compound & space group & functional & mean electron mass [m_e] \\
\hline
rhombohedral LiSn(CN2)N & R3m & r2SCAN meta-GGA & 0.36 \\
kyanite-type Al2GeO5 & P-1 & r2SCAN meta-GGA & 0.44 \\